According to DFT-PBEsol, a two-dimensional crystal of TaNbSe<sub>2</sub>S<sub>2</sub>I<sub>4</sub> (in-plane uniaxial ε = +1.5%, ⊥ shortest lattice translation) (remark: doubtful) has a m<sub>h</sub>* (harmonic average over directions) of 1.486 m_e.

At the WC level, a two-dimensional crystal of WSe<sub>2</sub> (biaxial in-plane strain ε = +0.5%) shows a m<sub>h</sub>* (harmonic average over directions) of 0.417 m_e.

According to WC, Li3Bi (Fm-3m) (at 2 GPa) has a m<sub>h</sub>* (harmonic average over directions) of 0.214 m_e.

According to LAK, BaAg<sub>2</sub>GeS<sub>4</sub> (I-42m, tetragonal) (ε<sub>biax</sub> = +1% in the (001) plane) has a m<sub>h</sub>* (harmonic average over directions) of 0.603 m_e, an energy difference ΔE with respect to the unstrained lattice of 1.212 meV/atom and an avg. in-plane stress (+ = tension) of 0.769 GPa.

According to DFT-PBE, LiYTe<sub>2</sub> (R3m, rhombohedral) has a m<sub>h</sub>* (harmonic average over directions) of 1.058 m_e, a Voigt–Reuss–Hill shear modulus of 3.87 GPa, a Hill Young's modulus E<sub>H</sub> of 10.82 GPa, an elastic tensor component C<sub>11</sub> of 28.80 GPa and an elastic tensor component C<sub>12</sub> of 17.38 GPa.

At the PBE+SOC level, MgCdS<sub>2</sub> (R-3m, rhombohedral) (-2.4% uniaxial deformation along [11-20]) shows a m<sub>h</sub>* (harmonic average over directions) of 0.722 m_e.

According to DFT-PBE, Al<sub>3</sub>PAs<sub>2</sub> (P3m1, trigonal) (ε<sub>biax</sub> = +0.5% in the (11-20) plane) has a m<sub>h</sub>* (harmonic average over directions) of 0.289 m_e, an energy difference ΔE with respect to the unstrained lattice of 0.514 meV/atom and an avg. in-plane stress (+ = tension) of 0.757 GPa.

According to DFT-PBEsol, β-Y<sub>2</sub>Si<sub>2</sub>O<sub>7</sub> has a m<sub>h</sub>* (harmonic average over directions) of 2.496 m_e.

At the rev-vdW-DF2 level, GeSi<sub>5</sub>N<sub>8</sub> (I-4, tetragonal) (remark: doubtful) shows a m<sub>h</sub>* (harmonic average over directions) of 1.330 m_e.

At the rev-vdW-DF2 level, Hf<sub>2</sub>Zr<sub>3</sub>S<sub>7</sub>Se<sub>3</sub> (P3m1, trigonal) shows a m<sub>h</sub>* (harmonic average over directions) of 0.309 m_e.

According to DFT (LDA), Ag<sub>3</sub>PS<sub>4</sub> (Pmn2<sub>1</sub>, orthorhombic) (+3.6% biaxial (001) strain at constant perpendicular cell length) has a m<sub>h</sub>* (harmonic average over directions) of 0.864 m_e.

According to revTPSS, a two-dimensional crystal of SnGeSe<sub>2</sub> (biaxial in-plane strain ε = +1%) has a m<sub>h</sub>* (harmonic average over directions) of 0.165 m_e.

According to PBE+D3, 21R-SiC (+1.5% biaxial (11-20) strain at constant perpendicular cell length) has a m<sub>h</sub>* (harmonic average over directions) of 0.674 m_e, an energy difference ΔE with respect to the unstrained lattice of 8.293 meV/atom and an avg. in-plane stress (+ = tension) of 8.084 GPa. Experiment gives unstrained SiC (α, hexagonal, P63mc) a hole mass of 1 m_e.

According to DFT-PBEsol, SnGeSi<sub>2</sub>O<sub>8</sub> (Pmmm, orthorhombic) has a m<sub>h</sub>* (harmonic average over directions) of 1.336 m_e.

According to DFT-PBEsol, SnSiO4 (Imm2) (remark: doubtful) has a m<sub>h</sub>* (harmonic average over directions) of 3.028 m_e.

According to SCAN, CrO (P4<sub>2</sub>/mmc, tetragonal) (+1.6% biaxial (001) strain at constant perpendicular cell length) has a m<sub>h</sub>* (harmonic average over directions) of 1.391 m_e, a highest spin moment of any atom of 3.383 Bohr magnetons, an energy difference ΔE with respect to the unstrained lattice of 4.532 meV/atom and an avg. in-plane stress (+ = tension) of 4.323 GPa.